Simulation summary

[r2SCAN+U+rVV10] tolbachite (CuCl2) (space group C2/m): formation energy from the elements = -0.8 eV atom⁻¹ [lab value: formation enthalpy -220.1 kJ/mol, or -0.7604 eV/atom (298 K)]
[r2SCAN+U] CdNi(SO4)2 (space group P-3m1): formation energy from the elements = -1.5 eV atom⁻¹
[r²SCAN] RbTl2MgF5 (space group Immm): formation energy from the elements = -2.8 eV atom⁻¹
[r2SCAN+rVV10] BaBi2CuS4 (space group Cmcm): formation energy from the elements = -0.8 eV atom⁻¹
[r2SCAN+U] Y4MgV3O12 (space group P-1): formation energy from the elements = -3.3 eV atom⁻¹
[r2SCAN+rVV10] FrPbBi (space group Imm2): formation energy from the elements = -0.4 eV atom⁻¹
[r²SCAN] ScRh4CuGa2 (space group P4/mmm): formation energy from the elements = -0.7 eV atom⁻¹
[r²SCAN] Ra3Mo2O6N2 (space group R-3m): formation energy from the elements = -2.3 eV atom⁻¹
[r²SCAN] SrMgAg2In2 (space group P-3m1): formation energy from the elements = -0.3 eV atom⁻¹
[r²SCAN] SrZnIn2Sn (space group I4mm): formation energy from the elements = -0.4 eV atom⁻¹
[r²SCAN] NaC2O3N2H3 (space group P21/m): formation energy from the elements = -0.4 eV atom⁻¹
[r²SCAN] Ca2Au2Ga3 (space group C2/m): formation energy from the elements = -0.6 eV atom⁻¹
[r²SCAN] Nb12Pd3In (space group Pmmm): formation energy from the elements = -0.1 eV atom⁻¹
[r²SCAN] Ta2Pd9Cu (space group P4/mmm): formation energy from the elements = -0.4 eV atom⁻¹
[r2SCAN+rVV10] C3S2Cl4 (space group P2_1/c): formation energy from the elements = -0.1 eV atom⁻¹
[r²SCAN] LaCu11Ga (space group C2/m): formation energy from the elements = -0.1 eV atom⁻¹
[r²SCAN] Nb2InC (space group R-3m): formation energy from the elements = -0.5 eV atom⁻¹
[r2SCAN+U] LiVHP2O7 (space group P-1): formation energy from the elements = -2.3 eV atom⁻¹
[r²SCAN] BaAg6In6 (space group Immm): formation energy from the elements = -0.2 eV atom⁻¹
[r2SCAN+rVV10] C5H5N3OS (space group P21/c): formation energy from the elements = -0.1 eV atom⁻¹
[r²SCAN] Mg3Pd2Zn9 (space group Immm): formation energy from the elements = -0.2 eV atom⁻¹
[r²SCAN] BaAg2P2 (space group I4/mmm): formation energy from the elements = -0.5 eV atom⁻¹
[r²SCAN] Ca3Rh2Zn3 (space group Pnma): formation energy from the elements = -0.5 eV atom⁻¹
[r²SCAN] YFe3Ga2 (space group P6/mmm): formation energy from the elements = -0.3 eV atom⁻¹